According to HSE06 ΔSCF on r2SCAN geometries, Ga on In's site in InGaZnO4 (space group P2/m) (Ga and Zn ordered in rows, charge 0, on the In site with 6 O at 2.17 to 2.23 Å, atom: Ga with 6 O at 2.01 to 2.12 Å, part of the defect) (remark: such values missed their lab check, which had only other elements) has a Ga 2p core-level shift relative to the perfect crystal of 0.03 eV.